Computed values

- SiO2 [C2/m], arsenic at the oxygen position (site 8 of 8), 1 in 24: SCAN+rVV10 net spin magnetisation per cell 1 μB, max. atomic spin moment ms 0.402 μB
- NiHf2Si3 [Fmmm]: DFT-r2SCAN unit cell dimension a 7.249 angstrom, b lattice parameter 7.665 angstrom, lattice parameter c 13.28 angstrom
- PtIrRuMo3 [Amm2], neutral molybdenum-on-iridium antisite defect (site 1 of 2), 36-atom cell, from the pure elements: DFT-r2SCAN formation energy E_f 0.79 eV
- SnNbY [P4/nmm], (100) face, 6.2 Å film: DFT-PBEsol surface energy γ 1.63 J/m^2